{"compound": "trigonal ordered In0.25Ga0.75As0.75Sb0.25", "space_group": "P3m1", "method": "PET-OMAD-S (machine-learned potential)", "remark": "without LO-TO splitting", "top zone-centre optical mode [cm^-1]": 249}
{"compound": "tetragonal BiCuAg", "space_group": "I4/mmm", "system": "uniaxial strain ∥ [100]: +1.2%", "method": "PET-MAD-S 1.6 (machine-learned potential)", "energy relative to the unstrained structure [meV/atom]": 0.613, "uniaxial tensile stress (negative in compression) [GPa]": 0.805}